First-principles data

| Formula | Case | Theory | Remark | Result |
|---|---|---|---|---|
| OH-terminated β-Ga2O3(010) with 5.8 terminal and 5.8 bridging hydroxyls per nm² | surface Ga atom (bonded to 5 O, and to F of the adsorbate; 1.9 Å below the adsorbate-free surface's top heavy atom; Ga-O 1.88 to 2.07 Å, Ga-adsorbate F 2.14 Å) beside intact adsorbed MoF6, adsorbed at a surface density of 0.73 × 10¹⁴ per cm² | r2SCAN ΔSCF on r2SCAN+rVV10 geometries | its lab check passed, but had no case like this; at best metastable, as a reacted form is lower; a bond of the surface opens | core-level Ga 2p3/2 binding-energy shift (relative to the substrate's own line) 0.10 eV; initial-state part of the Ga 2p3/2 shift (relative to the substrate's own line) -0.12 eV; final-state (screening) part of the Ga 2p3/2 shift (relative to the substrate's own line) 0.22 eV |
| bare GaAs(110) | surface Ga atom (bonded to 3 As, and to N of the adsorbate; 0.4 Å below the adsorbate-free surface's top heavy atom) beside intact adsorbed N2H4, coverage 0.74 per nm² | PBEsol ΔSCF on r2SCAN+rVV10 geometries | its lab check passed, but had no case like this | core-level Ga 2p3/2 binding-energy shift (relative to the substrate's own line) 0.05 eV |
| InGaZnO4 (amorphous, bare surface) | surface Ga atom (bonded to 3 O, and to N of the adsorbate; 2.6 Å below the adsorbate-free surface's top heavy atom) beside the adsorbed product of the step Hf(NMe2)3* → Hf(NMe2)2* + NMe2* (earlier: Hf(NMe2)4 dissociates at its bond to NMe2), adsorbed at a surface density of 0.86 × 10¹⁴ per cm² | r2SCAN ΔSCF on r2SCAN+rVV10 geometries | its lab check passed, but had no case like this; one small patch, and a learned potential made the glass; the product may have lower forms | core-level Ga 2p3/2 binding-energy shift (relative to the substrate's own line) 0.24 eV; initial-state part of the Ga 2p3/2 shift (relative to the substrate's own line) 0.20 eV; final-state (screening) part of the Ga 2p3/2 shift (relative to the substrate's own line) 0.04 eV |
| clean GaN(10-10) | surface Ga atom (bonded to 3 N, and to O of the adsorbate; level with the adsorbate-free surface's top heavy atom; one of 2 alike) beside reacted RuO4 (split into O3Ru (on Ga and N) and O (on Ga)), adsorbed at a surface density of 1.01 × 10¹⁴ per cm² | HSE06 ΔSCF on r2SCAN+rVV10 geometries | its lab check passed, but had no case like this; other products may be lower | core-level Ga 2p3/2 binding-energy shift (relative to the substrate's own line) 0.29 eV |